At the r2SCAN molecular dynamics level, the recoil ejection of Au from the surface of bare (111) face of Au (kick along the outward normal to the Au atom, which has 9 Au-Au bonds to the surface and is outermost, 0.87 nm² cell at 0 K, one trajectory after a recoil of 4.587 eV) shows a max. Au restoring force of 1.69 eV/Å, an upward displacement of the Au atom at maximum force of 1.77 Å, an ejection angle from the surface normal as the Au clears the surface of 2 degrees, a lateral translational energy of Au upon detachment from the surface of 0.00 eV, a kinetic energy Ek of the slab as the gold atom comes free of the surface of 0.16 eV and a displacement of the most displaced slab atom as the gold atom clears the surface of 0.16 Å.